Simulation summary

compound  case  theory  remark  log10(rate/s⁻¹) per free site from the gas at 1 Torr, 200 °C  log10(rate/s⁻¹) per free site from the gas at 1 Torr, 300 °C  log10(rate/s⁻¹) per free site from the gas at 1 Torr, 400 °C  log10 k (s⁻¹) for barrier crossing from the adsorbed state, 100 °C  log10 k (s⁻¹) for barrier crossing from the adsorbed state, 200 °C  log10 k (s⁻¹) for barrier crossing from the adsorbed state, 300 °C
α-cristobalite SiO₂(101) with single silanols (one OH per surface Si) at 4.9 per nm²  reaction O-WF5* + BH3 → O-WHF4* + BH2F (ligand swap with a co-reactant; following O-H* + WF6 → O-WF5* + HF; the grafted W is bonded to one O of the surface), 1.63 nm² cell  transition-state theory on r2SCAN+rVV10  not checked against measurements; a higher saddle may lie on the way; a lower path may exist; the products lie above the transition state  0.9  1.0  1.0  0.8  3.2  4.8